First-principles data

lead beryllium oxide (Pb3BeO4) [P6_3] by HSE06 → average volume per atom 18.3 A^3/atom
thallium rhodium tin bromide (TlRhSnBr6) [R3] by HSE06 → theoretical E_gap 2.23 eV
potassium lanthanum copper sulfide (KLa2CuS4) [C2/m] by r2SCAN → net magnetization 0.00 Bohr magnetons per atom
N5 Si1 V1 Zn3 [P2_1] by r2SCAN → net magnetization 0.00 Bohr magnetons per atom